| compound | symmetry | system | functional | result |
|---|---|---|---|---|
| AgCuIn2Se4 | I-4 | - | r2SCAN | net magnetic moment 0.0 μB per atom |
| O6SnTi2 | Fddd | O vacancy (VO) | the study of a defect (r2SCAN, against HSE06's band edges) | mid-gap formation energy of an O vacancy at the oxygen-poor limit -0.14 eV |